1. PrNd6Se8 (Fm-3m, #225): r2SCAN+rVV10 (remark: 4f levels left out) computed bandgap energy 0.0 eV
2. Zn2SiTe4 (I-42m): r2SCAN bulk modulus B_0 33 GPa
3. B2 ZrRu (Pm-3m): isotropic Eliashberg theory in r2SCAN superconducting critical temperature T_c (isotropic Migdal–Eliashberg, r2SCAN, with any spin–orbit coupling correction) 0.0 K
4. Y2Pt2O7 (Fd-3m): r2SCAN ρ_calc 8.55 g/cc, formation energy with respect to competing phases -120 meV atom⁻¹, cohesive energy 5.84 eV/atom